Calculated properties

Q: What does mBJ give for AlAs₂B (P4̄m2, No. 115) (-2% (100) biaxial strain)?
A: The computed direct gap E_g,dir is 0.854 eV.

Task: estimate the PBEsol result for Mg₇S₂Se₂Te₃ (C2/m, No. 12).
Answer: computed direct gap E_g,dir 0.707 eV

Q: What does PBE0-1/3 give for CdMg₅O₆ (P6̄m2, No. 187) (fixed Mg₅ZnO₆ cell)?
A: The computed direct gap E_g,dir is 4.842 eV and the median energy of optical transitions is 14.04 eV.

Q: What does HSE06 give for OSb₂Sr₄ (I4mm, No. 107) (+2.4% (001) biaxial strain)?
A: The computed direct gap E_g,dir is 1.785 eV.